Formula & System & Method & Remark & Result \\
\hline
TiN(111) with a complete O monolayer at the would-be N positions and 1/3 ML of H bound to O & surface Ti atom (bonded to H and 3 O, and to 2 Cl and Mo of the adsorbate; 0.8 Å above the adsorbate-free surface's top heavy atom) beside intact adsorbed MoCl5, areal coverage of 1.08 per square nanometer & PBEsol ΔSCF on r2SCAN+rVV10 geometries & its lab check passed, but had no case like this; an idealized termination; may be in another magnetic state; its calibration, in a metal, may not carry over; a bond of the surface opens; may include a change of magnetic state & titanium 2p3/2 electron binding energy below the Fermi level after calibration against a single experimental peak 455.06 eV \\
O-enriched TiN(001)/monoclinic HfO$_{2}$(010)/TiN(001) heterostructure (O excess of 7.5 nm⁻²) & Ti atom (bonded to 6 N at 2.08 to 2.14 Å; 4.4 Å into the electrode from the electrode's outer plane) in a stack & PBEsol ΔSCF on r2SCAN geometries & atoms' shifts narrowly missed their lab check; one small model of the interface & Ti 2p3/2 CEBE (zero at E$_{F}$, scale calibrated to one measured line) 455.59 eV; Ti 2p binding energy shift relative to the average peak position in the electrode interior 0.01 eV; initial-state (IS) term of the Ti 2p core-level shift (CLS) with the mean line inside the electrode set to zero 0.01 eV; core-hole screening contribution to the Ti 2p binding energy shift from the average line position inside the electrode 0.00 eV \\